Compound, Case, Method, Remark, Bond length d(W-H) [Å], d_min(W–W) [Å], Longest W–W bond length [Å], Surface–adsorbate W–Si bond length [Å]
pristine W(110), "surface W atom (bonded to H and 10 W, and to Si of the adsorbate; 0.1 Å above the adsorbate-free surface's top heavy atom; one of 2 alike) beside the adsorbed product of the step SiH2Cl2 → SiH2Cl* + Cl*, coverage 0.88 per nm²", r²SCAN+rVV10, the product may have lower forms, 1.81, 2.71, 3.24, 2.47